First-principles data

Q: What does PBEsol give for CoPd [P-6m2] (-1.2% uniaxial strain along [11-20])?
A: The unit-cell edge length a is 2.653 Å, the c is 4.198 Å, the mass density is 10.82 g/cc, the mean NN distance is 2.595 Å, the min. Pd–1NN distance is 2.595 Å and the longest Pd–neighbour distance in the first coordination sphere is 2.653 Å.

Q: What does PBE give for tantalum cobalt sulfide (Ta9Co2S6) [#189] (+1.5% biaxial strain in the (0001) plane)?
A: The unit-cell edge length a is 10.43 Å, the c is 3.304 Å, the mass density is 10.34 g/cc, the mean NN distance is 2.470 Å, the min. Ta–1NN distance is 2.425 Å and the longest Ta–neighbour distance in the first coordination sphere is 2.559 Å.

Q: What does r²SCAN+D3(BJ) give for In2Ga2SSe3 [P3m1] (-2% biaxial strain in the (0001) plane)?
A: The unit-cell edge length a is 3.763 Å, the c is 16.61 Å, the mass density is 5.199 g/cc, the mean NN distance is 2.502 Å, the min. Ga–1NN distance is 2.385 Å and the longest Ga–neighbour distance in the first coordination sphere is 2.458 Å.

Task: estimate the PBE result for Y2GeSiO7 [Pm] (+1% biaxial strain in the (001) plane).
Answer: unit-cell edge length a 5.261 Å, cell parameter along the b axis 8.239 Å, c 7.464 Å, mass density 4.258 g/cc, mean NN distance 1.786 Å and min. Y–1NN distance 2.202 Å